Calculated properties

δ-Ni2Si(100), Ni termination, with F in a subsurface interstitial site, axis convention b < a < c, θ(F) = 1.9 nm⁻², preferred site between 2.15 and 4.3 Å deep / BEEF-vdW on rescaled rev-vdW-DF2 geometries (remark: the same calculation in rev-vdW-DF2 missed its lab check on pure metals; metastable, as a structure with a displaced host atom lies lower) / E − E(F on surface) 4.31 eV